CCHCHCCCHO + O → CCHCHCCCO + OH reaction with all species adsorbed on Rh(211) by harmonic transition-state theory on optB88-vdW//rev-vdW-DF2 (remark: the same calculation in rev-vdW-DF2 missed its lab check on barriers) -> 200 °C forward rate constant per site at unit coverages, log10(k/s⁻¹) 0.1, 300 °C forward rate constant per site at unit coverages, log10(k/s⁻¹) 2.4, 400 °C forward rate constant per site at unit coverages, log10(k/s⁻¹) 4.0, log10 of the reverse rate constant in s⁻¹ at 300 °C, per site at unit coverages 2.2
polar orthorhombic (Pca21) ZrO2 with La on 6.25% of the cation sites, Ga on 6.25% of the cation sites and compensating vacancies on 3.12% of the O sites, stress-free, one quasi-random Zr28La2Ga2O62 cell, single domain, axis 1 the long one and 3 along the polarization as counted from fluorite by r2SCAN+rVV10 (remark: not checked against measurements; the polar phase is strongly distorted) -> piezoelectric stress coefficient e<sub>33</sub> -0.93 C/m2, piezoelectric stress coefficient e<sub>31</sub> 1.24 C/m2, piezoelectric stress coefficient e<sub>32</sub> -2.90 C/m2, piezoelectric stress coefficient e<sub>15</sub> 0.00 C/m2, piezoelectric stress coefficient e<sub>24</sub> 0.92 C/m2
bixbyite In2O3 [Ia-3], N on O's site next to N on O's site, charge +3, spin 1/2, about C1 symmetry, nucleus: N with 1 N at 1.18 Å and 2 In at 2.40 to 2.45 Å, part of the defect and with the most spin by DD-PBE0 on HSE06 geometries -> isotropic part of the nitrogen-14 hyperfine tensor 7.48 MHz, ¹⁴N anisotropic hyperfine constant b (A∥ = a + 2b) 24.1 MHz, ¹⁴N quadrupole coupling constant e²qQ/h 5.08 MHz, net spin within the atom's Voronoi cell 0.429 electrons
step in which adsorbed AlH(CH<sub>3</sub>)<sub>2</sub>I and adsorbed ScI<sub>2</sub> react to give adsorbed Al(CH<sub>3</sub>)<sub>2</sub>I and adsorbed ScHI<sub>2</sub> on Al/Sc-terminated Al<sub>3</sub>Sc(111) by harmonic transition-state theory on RPBE//rev-vdW-DF2 (remark: the barrier may be too low, as DFT didn't follow the whole path; a lower minimum lies just before the saddle) -> 200 °C forward rate constant per site at unit coverages, log10(k/s⁻¹) 12.0, 300 °C forward rate constant per site at unit coverages, log10(k/s⁻¹) 12.1, 400 °C forward rate constant per site at unit coverages, log10(k/s⁻¹) 12.1
Ga–As hydrolysis (cluster: Ga(OH)<sub>2</sub>(H<sub>2</sub>O)-AsH<sub>2</sub>, model for: GaAs, reagent and solvent: water), +2 explicit H2O, pure H2O, hydrolysis by ωB97M-V/C-PCM//B3LYP-D4 (remark: this method missed its lab check; the change with temperature is unreliable; the metal has fewer neighbors than in many solids, so may react far more easily than its film; the metal may hold too few waters; ωB97M-V's barriers on metals are below measured ones) -> log10 of the pseudo-first-order Eyring rate constant per bond in s⁻¹ at 80 °C in pure water -0.8, log10 of the pseudo-first-order Eyring rate constant per bond in s⁻¹ at 160 °C in pure water 0.1
dissociative electron attachment to gas-phase GeFI<sub>3</sub> yielding GeFI<sub>2</sub>⁻ + I by ωB97M-V//ωB97X-D3(BJ) (remark: not checked against measurements) -> minimum energy thermochemically required for the reaction at 0 K -1.52 eV
aqueous cleavage of the Ge-Ge bond of GeH3-GeH3 (a cluster model of germanium) by HF, 3 additional explicit water molecules, 1 M etchant, direct pathway without adduct formation by ωB97M-V/SMD//B3LYP-D4 (remark: this method missed its lab check; ωB97M-V's barriers for Ge and SiGe are far above those from measured etch rates) -> gas-phase electronic contribution to the activation free energy at 25 °C 159.8 kJ mol⁻¹, continuum solvation correction ΔΔG_solv to the free-energy barrier at 25 °C -36.0 kJ mol⁻¹, ΔZPE term of the free-energy barrier ΔG‡ at 25 °C -8.8 kJ mol⁻¹, thermal enthalpy component of the free energy barrier at 25 °C 3.5 kJ mol⁻¹, −TΔS‡ at 25 °C 37.7 kJ mol⁻¹
gaseous [GaMe2(OMe)]2 by PBE0-D3(BJ) -> dipole moment 0.09 D, ε<sub>HOMO</sub> -7.02 eV, computed energy difference between the LUMO and the HOMO 6.66 eV, vibrational zero-point energy 601.2 kJ mol⁻¹, S°(298 K) 579 J/(mol K), harmonic vibrational frequency of the most intense IR band 1104 cm⁻¹